Task: estimate the r2SCAN's harmonic phonons result for AgScS2 (P3m1).
Answer: band-gap ZPR (fixed lattice, r2SCAN phonons) -111 meV and band gap renormalization at 300 K (fixed lattice, r2SCAN phonons) -150 meV

Q: What does r2SCAN's harmonic phonons give for LiCuCdGeS4 (I-4)?
A: The band-gap ZPR (fixed lattice, r2SCAN phonons) is -108 meV and the band gap renormalization at 300 K (fixed lattice, r2SCAN phonons) is -195 meV.

Q: What does r2SCAN's harmonic phonons give for Sr2AlNbO6 (Fm-3m)?
A: The band-gap ZPR (fixed lattice, r2SCAN phonons) is -502 meV and the band gap renormalization at 300 K (fixed lattice, r2SCAN phonons) is -552 meV.